Calculated properties

At the PBEsol level, a neutral gold-on-titanium antisite (Au(Ti)) in TiNbAu (space group No. 129) (calculated in a cell of 24 atoms) shows a density of states within about 0.4 eV of the Fermi level of 0.847 states/eV per atom. At the r2SCAN level, a neutral interstitial nitrogen atom (Nᵢ) in KBaTa₂O₆ (space group No. 225) (calculated in a cell of 30 atoms) shows a density of states within about 0.4 eV of the Fermi level of 0.153 states/eV per atom. At the PBEsol level, ordered Mg₀.₅Zn₀.₅Sc (space group No. 225) shows a density of states within about 0.4 eV of the Fermi level of 0.943 states/eV per atom. At the HSE12s level, a neutral interstitial hydrogen atom (Hᵢ) in PbSnS₂ (space group No. 156) (calculated in a cell of 36 atoms) shows a density of states within about 0.4 eV of the Fermi level of 0.165 states/eV per atom.